DFT results

zinc-blende AlP (space group F-43m), Y on Al's site, neutral by r2SCAN + T-matrix (remark: not checked against measurements) -> first (lowest) phonon-scattering resonance frequency, from phase shifts, whether sharp or broad 2.1 THz
MgO (magnesium oxide) (space group Fm-3m), N interstitial, net charge -1 e by r2SCAN + T-matrix (remark: not checked against measurements; the defect's scattering is probably a little low; a charged defect's resonance can depend on the cell's size; rough, as an atom is too loosely held to be harmonic) -> first (lowest) phonon-scattering resonance frequency, from phase shifts, whether sharp or broad 2.8 THz